Simulation summary

Q: What does rVV10 give for substitutional Rh on the Ge site in GeS2 (germanium(IV) sulfide) (P42/nmc) (1/8 substitution)?
A: The length of lattice vector a is 3.521 Å, the lattice parameter c is 10.84 Å, the mean dopant-site bond length (CN = 4) is 2.259 Å and the change in average atomic volume is -1.428 %.

Task: estimate the DFT-HSE06 result for neutral antisite Al on the In sublattice (site 5 of 5) in In5AlP5As (Cm) (36-atom supercell, elemental reference states).
Answer: energy of formation -0.63 eV

Q: What does PBEsol+D3(BJ) give for Au substituting for Mg in Mg2C3 (Pnnm) (1 in 12)?
A: The calculated maximum gap around the Fermi energy is 1.161 eV and the calculated ε(lowest unoccupied) − ε(highest occupied) is 0.000 eV.

Task: estimate the HSEsol result for the neutral O interstitial in Ir8Pt (I4/mmm) (27-atom simulation cell).
Answer: average DOS within approximately ±0.4 eV of the Fermi level 0.735 states/eV per atom

Q: What does LC-ωPBE give for F substituting for Cl (2-fold site) in K2PuCl6 (C2/m) (1 in 24) (remark: doubtful)?
A: The calculated maximum gap around the Fermi energy is 8.889 eV and the calculated ε(lowest unoccupied) − ε(highest occupied) is 8.889 eV.

Task: estimate the mBEEF result for substitutional Re on the Cu site in CuBS2 (I-42d) (10% Re doping).
Answer: total magnetization of the cell 2 Bohr magnetons

Q: What does DFT-HSE06 give for La3ZnIn2(101) (P4/mmm) (10.8 Å thick)?
A: The average DOS within approximately ±0.2 eV of the Fermi level is 0.696 states/eV per atom.

Task: estimate the HSE06+D3(BJ) result for substitutional I on the S site (site 1 of 5) in ZrSn3S5Te3 (P3m1) (1/15 substitution).
Answer: average DOS within approximately ±0.4 eV of the Fermi level 0.159 states/eV per atom

Task: estimate the DFT-PBEsol result for the (110) surface of V3W5 (P4/mmm) (4.4 Å film).
Answer: calculated energy gap 0.00 eV

Task: estimate the DFT-PBEsol result for Cs2CdNiF6 (Fm-3m) (remark: not the ground state).
Answer: modulus of rigidity (Hill average) 32.88 GPa, Young's modulus (Voigt–Reuss–Hill average) 85.58 GPa, elastic modulus C11 119.7 GPa, elastic modulus C12 47.84 GPa, elastic modulus C44 31.00 GPa and highest Γ-point phonon frequency of the simulation cell 444.1 cm-1

Q: What does DFT-PBEsol give for substitutional Sb on the Mg site in spinel Mg2VO4 (1/8 substitution)?
A: The average DOS within approximately ±0.4 eV of the Fermi level is 0.356 states/eV per atom, the spin polarization near EF is 99.86 %, the total magnetization of the cell is 5 Bohr magnetons and the max. atomic spin moment ms is 1.029 Bohr magnetons.

Q: What does optB88-vdW give for ordered CaPd2P0.5As1.5 (P-4m2)?
A: The average DOS within approximately ±0.4 eV of the Fermi level is 0.463 states/eV per atom.

Q: What does r2SCAN+rVV10 give for IrRh2NiAl4(10-10) (R-3m) (6.0 Å thick) (remark: doubtful: it includes the strain energy of another functional's geometry)?
A: The E_surf is 2.42 J/m^2.

Task: estimate the DFT-r2SCAN result for substitutional Mo on the Cu site in orthorhombic SrCuO2 (1/8 substitution).
Answer: length of lattice vector a 3.622 Å, b-axis length 16.21 Å, lattice parameter c 4.007 Å, mean dopant-site bond length (CN = 4) 1.879 Å and change in average atomic volume 3.151 %

Q: What does DFT-r2SCAN give for substitutional Ti on the Y site in Y2HfP3 (P-3m1) (1/8 substitution)?
A: The average DOS within approximately ±0.4 eV of the Fermi level is 0.320 states/eV per atom.

Task: estimate the DFT-r2SCAN result for Se substituting for Ga in Ga2S2Te (I41md) (1 in 12).
Answer: substitutional energy 3.41 eV

Task: estimate the rVV10 result for a sheet of NbW2S4Te2 (Cm) (2 layers).
Answer: average DOS within approximately ±0.2 eV of the Fermi level 0.428 states/eV per atom

Q: What does DFT-PBEsol give for Cs2SnCl2At2(100) (I4/mmm) (13.9 Å thick)?
A: The calculated smallest direct gap is 1.634 eV.

Task: estimate the r2SCAN+rVV10 result for the neutral Cl self-interstitial in RbCrCl3 (P-1) (30-atom simulation cell) (remark: not the ground state).
Answer: total magnetization of the cell 23 Bohr magnetons and max. atomic spin moment ms 3.567 Bohr magnetons

Q: What does DFT-PBEsol give for Ge2Si5C (P3m1)?
A: The average DOS within approximately ±0.4 eV of the Fermi level is 0.100 states/eV per atom.

Task: estimate the MACE-MPA-0 (machine-learned potential) result for TaV5C4 (C2/m).
Answer: modulus of rigidity (Hill average) 107.9 GPa, Young's modulus (Voigt–Reuss–Hill average) 282.6 GPa, Poisson's ratio (Voigt–Reuss–Hill average) 0.309, polycrystalline longitudinal sound velocity 7.260 km/s, polycrystalline shear wave velocity 3.816 km/s and elastic Debye temperature θD 574.1 K

Q: What does DFT (LDA) give for ordered Hf0.5Ti1.5Pt3 (Amm2) (remark: doubtful: it includes the strain energy of another functional's geometry)?
A: The alloy formation enthalpy from the I4/mmm parent compounds Hf2Pt3 and Ti2Pt3 is 6.966 meV per atom.

Task: estimate the DFT-r2SCAN result for substitutional Si on the Bi site in Na3Bi (sodium bismuthide) (P-3c1) (1/6 substitution).
Answer: length of lattice vector a 9.334 Å, lattice parameter c 9.610 Å, mean dopant-site bond length (CN = 11) 3.299 Å and change in average atomic volume -1.915 %

Q: What does DFT-HSE06 give for Mn4Co3Ni(110) (P4/mmm) (6.0 Å thick)?
A: The vacuum work function is 4.05 eV.